Calculated properties

According to r2SCAN, Ga_Al-H_i in wurtzite AlN (q = +1) (remark: such values missed their lab check, which had only other elements) has an initial-state Al 2p core-level binding-energy shift relative to the perfect crystal, averaged over 2 atoms 2.5 Å from the defect center of 0.38 eV, a defect-induced change in the 2p binding energy of one aluminum atom 2.8 Å from the center of the defect (initial-state model, relative to the perfect crystal) of 0.95 eV, an initial-state Al 2p core-level binding-energy shift relative to the perfect crystal, averaged over 4 atoms 4.0 Å from the defect center of 0.27 eV, a defect-induced change in the 2p binding energy of one aluminum atom 4.5 Å from the center of the defect (initial-state model, relative to the perfect crystal) of 0.65 eV, a defect-induced change in the 2p binding energy of one aluminum atom 5.0 Å from the center of the defect (initial-state model, relative to the perfect crystal) of 0.64 eV and a defect-induced change in the 2p binding energy of one aluminum atom 5.1 Å from the center of the defect (initial-state model, relative to the perfect crystal) of 0.63 eV.
At the r²SCAN on HSE06 geometries level, Si on Hf's site in HfO2 [Pca21] (charge +1, spin 1/2, about C1 symmetry, nucleus: O with 1 Si at 1.78 Å and 2 Hf at 2.48 to 2.72 Å, with the most spin) (remark: the electron may be partly the host's own; in a test radical the isotropic part was over 25% off the all-electron value) shows an isotropic hyperfine parameter a for ¹⁷O of -90.3 MHz and a ¹⁷O dipolar hyperfine coupling T (A∥ = a_iso + 2T) of -106 MHz.
According to optB86b-vdW on r²SCAN geometries, Au on Ti's site in Ti5Si3 [P63/mcm] (the lowest of the inequivalent sites, rich limits set by the pure elements or spontaneous vacancies, ignoring other compounds) (remark: not checked against measurements) has a solution energy of Au under Ti-rich conditions, relative to bulk Au of 1.23 eV and a solution energy of Au under Si-rich conditions, relative to bulk Au of -0.01 eV.
At the r²SCAN with half a core hole level, an O atom (neighbours Ga at 1.83 Å (which has 4 O), Ga at 1.93 Å (4 O), Ga at 2.02 Å (5 O); 2.38 Å from the defect) at an O vacancy (charge 0; the missing O was bonded to 4 Ga; nearest metals Ga at 1.4 Å, Ga at 2.0 Å, Ga at 2.1 Å, Ga at 2.2 Å and Ga at 3.4 Å) in amorphous Ga2O3 (1 eV broadening, energy scale calibrated to ZnO's measured peak) (remark: not checked against measurements; a learned potential made the glass) shows a peak absorption cross section at the oxygen K edge (1st peak out of 3) of 1.06 Mb, an O K-edge absorption cross section at the 2nd of 3 peaks of 0.94 Mb and a σ_peak (O K-edge XAS, peak 3 of 3) of 0.79 Mb.
At the PBE0-D3(BJ)/SMD//B3LYP-D4 level, the aqueous cleavage of the Si-N bond of Si(OH)3-NHSi(OH)3 (a cluster model of silicon nitride) by water (3 further explicit waters, in pure water, associative path) (remark: this method missed its lab check; the change with temperature is unreliable; ωB97M-V's Si-N barriers are far below those from measured etch rates) shows a log10 k (Eyring, per bond, k in s⁻¹, 80 °C, pure water) of 1.7 and a log10 k (Eyring, per bond, k in s⁻¹, 160 °C, pure water) of 1.7.
According to r²SCAN+rVV10, the reaction Si-H* + RuCpEt(CO)2 → Si-Et* + RuH(C5H5)(CO)2 (RuCpEt(CO)2 = dicarbonyl(cyclopentadienyl)(ethyl)ruthenium) on Si(100)-(2×1):H with one H per dimer atom (in-plane cell area 1.18 nm²) (remark: this method missed its lab check on barriers; a lower path may exist) has an activation barrier from the adsorbed state of 2.08 eV and a transition-state energy relative to the separated reactants of 1.57 eV.
According to r2SCAN, an H atom (of a hydroxyl; nearest O at 0.967 and 2.44 Å; its O has Zn at 1.98 Å (which has 5 O), Zn at 2.14 Å (5 O), In at 2.36 Å (6 O)) at interstitial H (charge -1; as a hydroxyl; nearest metals Zn at 2.5 Å, Zn at 2.5 Å, Ga at 2.7 Å, In at 2.9 Å and Ga at 3.0 Å) in amorphous InGaZnO4 (remark: such values missed their lab check, which had only other elements; a learned potential made the glass; it may ionize in a larger cell; metals trap two of the electrons, and in HSE06 such forms are almost never as stable as charge +1) has a C_Q (e²qQ/h) of ²H of 0.301 MHz and a quadrupole asymmetry parameter η of 0.03.
At the scalar-relativistic r²SCAN level, the isolated neutral Sr–Xe diatomic system (lowest-lying electronic state obtained) shows a HOMO energy at 2.4 Å of -2.97 eV, a HOMO energy at 2.6 Å of -2.99 eV, a HOMO energy at 2.8 Å of -3.02 eV, a HOMO energy at 3 Å of -3.07 eV, a HOMO energy at 3.25 Å of -3.15 eV and a HOMO energy at 3.5 Å of -3.24 eV.